DFT results

AFQMC on cohesion (with the RPA's size correction) predicts that CsLiMgS2 [I-4m2] has a cohesive energy by AFQMC of 3.638 eV per atom and a share of the cohesive energy that comes from correlation of 31 %.

AFQMC on cohesion (with the RPA's size correction) gives SrCd2As2 [P-3m1] a cohesive energy by AFQMC of 2.62 eV per atom and a share of the cohesive energy that comes from correlation of 48 %.

AFQMC on cohesion (with the RPA's size correction) gives CdGaPS [R3m] a cohesive energy by AFQMC of 3.281 eV per atom and a share of the cohesive energy that comes from correlation of 44 %.

AFQMC on cohesion (with the RPA's size correction) predicts that thortveitite-type In2Ge2O7 [C2/m] has a cohesive energy by AFQMC of 4.83 eV per atom and a share of the cohesive energy that comes from correlation of 41 %.

AFQMC on cohesion (with the RPA's size correction) gives RaCd2P2 [P-3m1] a cohesive energy by AFQMC of 2.815 eV per atom and a share of the cohesive energy that comes from correlation of 53 %.

AFQMC on cohesion (with the RPA's size correction) predicts that CuBS2 [I-42d] has a cohesive energy by AFQMC of 4.424 eV per atom and a share of the cohesive energy that comes from correlation of 44 %.

AFQMC on cohesion (with the RPA's size correction) predicts that chalcopyrite MgSnAs2 [I-42d] has a cohesive energy by AFQMC of 3.13 eV per atom and a share of the cohesive energy that comes from correlation of 49.2 %.

AFQMC on cohesion (with the RPA's size correction) gives xenotime YPO4 a cohesive energy by AFQMC of 6.48 eV per atom and a share of the cohesive energy that comes from correlation of 32 %.

AFQMC on cohesion (with the RPA's size correction) predicts that CaAl2O4 [P21/m] has a cohesive energy by AFQMC of 6.209 eV per atom and a share of the cohesive energy that comes from correlation of 30 %.

AFQMC on cohesion (with the RPA's size correction) gives KSbO2 [C2/c] a cohesive energy by AFQMC of 3.939 eV per atom and a share of the cohesive energy that comes from correlation of 52 %.

AFQMC on cohesion (with the RPA's size correction) gives cubic double perovskite Ba2ZnWO6 a cohesive energy by AFQMC of 5.759 eV per atom and a share of the cohesive energy that comes from correlation of 43 %.

AFQMC on cohesion (with the RPA's size correction) gives SrCuTeF [P4/nmm] a cohesive energy by AFQMC of 4.22 eV per atom and a share of the cohesive energy that comes from correlation of 34.5 %.

AFQMC on cohesion (with the RPA's size correction) gives orthorhombic MgSiN2 a cohesive energy by AFQMC of 5.386 eV per atom and a share of the cohesive energy that comes from correlation of 37 %.

AFQMC on cohesion (with the RPA's size correction) gives CaBe2N2 [I4/mcm] a cohesive energy by AFQMC of 4.969 eV per atom and a share of the cohesive energy that comes from correlation of 33 %.

AFQMC on cohesion (with the RPA's size correction) gives zincblende BeSe a cohesive energy by AFQMC of 4.09 eV per atom and a share of the cohesive energy that comes from correlation of 29.6 %. In the lab, it shows a cohesive energy of 725 kJ/mol (heats of formation).

AFQMC on cohesion (with the RPA's size correction) gives stannite CuZn2InS4 a cohesive energy by AFQMC of 3.48 eV per atom and a share of the cohesive energy that comes from correlation of 41 %.

AFQMC on cohesion (with the RPA's size correction) gives Be2GeSiP4 [I-4] a cohesive energy by AFQMC of 4.16 eV per atom and a share of the cohesive energy that comes from correlation of 41 %.

AFQMC on cohesion (with the RPA's size correction) gives Na2SiTeO6 [R3] a cohesive energy by AFQMC of 4.579 eV per atom and a share of the cohesive energy that comes from correlation of 45 %.

AFQMC on cohesion (with the RPA's size correction) gives Cs2Ca2TeO6 [C2/m] a cohesive energy by AFQMC of 4.35 eV per atom and a share of the cohesive energy that comes from correlation of 46 %.

AFQMC on cohesion (with the RPA's size correction) gives Sr2Zn3As2O2 [I4/mmm] a cohesive energy by AFQMC of 3.54 eV per atom and a share of the cohesive energy that comes from correlation of 43.3 %.

AFQMC on cohesion (with the RPA's size correction) predicts that chalcopyrite MgGeAs2 has a cohesive energy by AFQMC of 3.217 eV per atom and a share of the cohesive energy that comes from correlation of 50 %.

AFQMC on cohesion (with the RPA's size correction) predicts that anti-K2NiF4-type Sr4P2O has a cohesive energy by AFQMC of 4.081 eV per atom and a share of the cohesive energy that comes from correlation of 38 %.

AFQMC on cohesion (with the RPA's size correction) gives Li2SnCl6 [P-31m] a cohesive energy by AFQMC of 3.19 eV per atom and a share of the cohesive energy that comes from correlation of 34.8 %.

AFQMC on cohesion (with the RPA's size correction) predicts that Li2PbGeS4 [I-42m] has a cohesive energy by AFQMC of 3.808 eV per atom and a share of the cohesive energy that comes from correlation of 41 %.